Computed values

DFT-PBEsol gives Cl substituting for Se (site 1 of 3) in La8Ge3Se5 in R-3m (1 in 10) a substitution energy of 0.33 eV.
vdW-DF2 gives a tantalum-on-zirconium substitution (Ta_Zr) in Zr₂In₉ in P3̄m1 (1 in 6) (remark: doubtful: it includes the strain energy of another functional's geometry) a substitution energy of 1.78 eV.